Calculated properties

When Co2NiPt2Cu (space group I4/mmm) is calculated with PET-OMat-S (machine-learned potential), the transverse sound velocity v_t of the polycrystalline aggregate is 2.498 km s⁻¹ and the elastic-constant Debye temperature T_D is 355.0 K.